* IrLaSi (space group P2_13), under 2 GPa pressure: HSE06 DOS within ~0.4 eV of EF 0.263 states/eV per atom